Simulation summary

compound; symmetry; method; remark; result
Ti₅Se₄(100)/platinum digermanide (110) stack; -; r2SCAN+rVV10; -; "ideal work of separation 1.00 J/m^2; shortest film–substrate distance 2.54 angstrom; work function of Ti₅Se₄ minus that of PtGe₂ -1.05 eV"
Zr₁₂O₁₃; Amm2, No. 38; r2SCAN; -; bulk elastic modulus 212 GPa
magnesium oxide (100)/Ca₄P₂O(001) stack, lattice match 2; -; r2SCAN+rVV10; -; "ideal work of separation 0.673 J/m^2; shortest film–substrate distance 2.40 angstrom; interfacial dipole -0.439 eV"
a-AlN gate dielectric on gallium nitride; -; r2SCAN; a learned potential made the glass; "mass density of the insulator 2.82 g/cm^3; insulator ε_∞ 4.18"
tungsten disilicide (110)–1L-BiOCl interface; -; r2SCAN+rVV10; the sheet didn't stay whole; "unrelaxed work of adhesion 0.516 J/m^2; interlayer distance 2.85 angstrom; WF of the contact 4.32 eV; vacuum level shift on adding the 2D layer -0.0854 eV"
yttrium dihydride (111)/hafnium nitride (100) stack; -; r2SCAN+rVV10; -; "ideal work of separation 1.74 J/m^2; shortest film–substrate distance 1.92 angstrom; work function of YH₂ minus that of HfN 0.697 eV"
zinc telluride (110)/cubic germanium telluride (110) heterojunction; -; r2SCAN+rVV10 with HSE06 band edges; -; "valence band offset of ZnTe with respect to GeTe -0.629 eV; conduction band offset of ZnTe with respect to GeTe 1.12 eV"
Sb4As3; R-3m; r2SCAN+rVV10; -; ΔE_f 0.01 eV/atom
bilayer ZrGeTe4; -; r2SCAN+rVV10; -; "normal interface stiffness (K_nn) 40.7 GPa/nm; shear stiffness K_s 23.8 GPa/nm; interlayer gap between outermost atomic planes 0.617 angstrom"
aluminum(111) on a boron(10-11) substrate, lattice match 2; -; r2SCAN+rVV10 with HSE06 band edges; this method failed a lab check: a barrier's change between two metals on one substrate; "n-type SBH 1.53 eV; p-type SBH 0.525 eV"
a-AlBN₂ gate dielectric on gallium nitride; -; r2SCAN; a learned potential made the glass; "mass density of the insulator 2.50 g/cm^3; insulator ε_∞ 3.81"
zirconium silicate (110)/yttrium phosphate (110) stack, lattice match 2; -; r2SCAN+rVV10; -; "ideal work of separation 2.69 J/m^2; shortest film–substrate distance 2.23 angstrom; interfacial dipole 0.315 eV"